| Crystal | Case | Theory | H effective coordination number | Mean bond length at H sites [angstrom] |
|---|---|---|---|---|
| monoclinic (P21/c) ZrO2 with N on 3.12% of the anion sites and H on 3.12% of the anion sites | Zr32O60N2H2 supercell, zero stress | r2SCAN+rVV10 | 2.9 | 2.169 |